Calculated properties

freestanding (100)-oriented antipolar Pbca HfO₂ thin film with a thickness of 6 cation layers, hkl in the 10.0 × 5.2 × 5.0 Å cell setting, O → 2 F substitution at a coverage of 1 per 26 Å² on each surface by HSE06 on r2SCAN+rVV10 geometries (remark: not checked against measurements) -> surface energy (mean of both faces, relative to the crystal and free HF and H2O at 0 K) 0.42 J/m², energy relative to the bulk monoclinic (P21/c) phase and free HF and H2O at 0 K 173.8 meV per cation, energy of the crystal that it was cut from relative to the bulk monoclinic (P21/c) phase 57.8 meV per cation, energy change from the bare film (per O replaced by 2 F, taking up HF and giving off H2O, negative if favorable) -2.506 eV, magnitude of the difference between its faces' vacuum levels 0.00 eV, change in ionisation energy from the bare film (from the bulk band edge, mean of both faces) 1.33 eV